HSE predicts that a native Si interstitial (Si_{i}) in β-Si3N4 (net spin 1 μB at charge -1 and 0 μB at charge -2) (remark: such energies were too low in their lab check) has a vertical photoluminescence energy for electron capture at charge -1 of 0.27 eV, a vertical photoionisation energy for electron release from charge state -2 of 2.77 eV, a vertical luminescence energy for valence-band hole capture, initial defect charge -2 of 2.99 eV and a vertical photoionization energy for hole emission from charge state -1 of 5.50 eV.